DFT results

Formula & Theory & Remark & Result \\
\hline
film of cubic Ag(111) on trigonal BaMg₂As₂(0001), fit 2 & r2SCAN+rVV10 & this method failed a lab check: work of separation & interfacial work of separation 1.13 J/m2 \\
film of rhombohedral CdCN₂(11-20) on cubic CdTe(110) & r2SCAN+rVV10 & - & interfacial work of separation 0.483 J/m2; shortest nearest-neighbour distance across the interface 2.23 Å; interface dipole potential step ΔV -0.494 eV \\
film of cubic Ba₂MgWO₆(111) on orthorhombic Ta₃N₅(110) & r2SCAN+rVV10 & - & interfacial work of separation 1.48 J/m2; shortest nearest-neighbour distance across the interface 2.04 Å; interface dipole potential step ΔV -2.94 eV \\
F-43m InAs(110) on P63/m Ba4Ta2O9(0001), fit 2 & r2SCAN+rVV10 & - & interfacial work of separation 0.591 J/m2; shortest nearest-neighbour distance across the interface 2.13 Å; interface dipole potential step ΔV 2.65 eV \\
film of cubic LaRu₂(111) on cubic Au(111), fit 2 & r2SCAN+rVV10 & - & interfacial work of separation 2.65 J/m2; shortest nearest-neighbour distance across the interface 2.75 Å; contact potential -2.46 eV \\
film of orthorhombic ZnGeN₂(010) on orthorhombic GeSe(001) & r2SCAN+rVV10 & - & interfacial work of separation 0.752 J/m2; shortest nearest-neighbour distance across the interface 1.88 Å; interface dipole potential step ΔV 0.476 eV \\
film of tetragonal BaZrN₂(001) on hexagonal MoSe₂(0001) & r2SCAN+rVV10 & - & interfacial work of separation 0.540 J/m2; shortest nearest-neighbour distance across the interface 3.46 Å; interface dipole potential step ΔV -2.02 eV \\
film of Mo(110) on HfC(110) & r2SCAN+rVV10 & - & interfacial work of separation 4.91 J/m2; work of adhesion (lesser of the work of separation and twice the metal surface energy) 4.91 J/m2; θc 62.8 deg; interlayer distance at the interface 1.78 Å \\
film of cubic AlP(110) on orthorhombic SrIn₂O₄(001) & r2SCAN+rVV10 & - & interfacial work of separation 1.13 J/m2; shortest nearest-neighbour distance across the interface 1.70 Å; interface dipole potential step ΔV 1.32 eV \\
film of cubic Pb(100) on monoclinic NbSb₂(20-1) & r2SCAN+rVV10 & - & interfacial work of separation 1.13 J/m2; shortest nearest-neighbour distance across the interface 3.12 Å; contact potential -1.01 eV \\
film of cubic NbFeSb(110) on orthorhombic ZrO₂(110) & r2SCAN+rVV10 & - & interfacial work of separation 1.74 J/m2; shortest nearest-neighbour distance across the interface 1.93 Å; interface dipole potential step ΔV 1.17 eV \\
Fm-3m Al(100) on Fd-3m ZrMo2(100), fit 4 & r2SCAN+rVV10 & - & interfacial work of separation 4.52 J/m2; shortest nearest-neighbour distance across the interface 2.65 Å; contact potential 0.537 eV \\
P4/mmm MnPt(110) on P42/mmc PtS(100) & r2SCAN+rVV10 & this method failed a lab check: work of separation & interfacial work of separation 2.46 J/m2 \\
Fm-3m AgBr(100) on R3m InSe(0001), fit 2 & r2SCAN+rVV10 & - & interfacial work of separation 0.307 J/m2; shortest nearest-neighbour distance across the interface 3.15 Å; interface dipole potential step ΔV 0.751 eV \\
P63mc CdSe(10-10) on I-42m Ag2BaGeS4(001) & r2SCAN+rVV10 & - & interfacial work of separation 0.504 J/m2; shortest nearest-neighbour distance across the interface 2.66 Å; interface dipole potential step ΔV 0.495 eV \\
film of cubic BeTe(100) on cubic BaSnO₃(100), fit 3 & r2SCAN+rVV10 & - & interfacial work of separation 2.19 J/m2; shortest nearest-neighbour distance across the interface 1.57 Å; interface dipole potential step ΔV 1.53 eV \\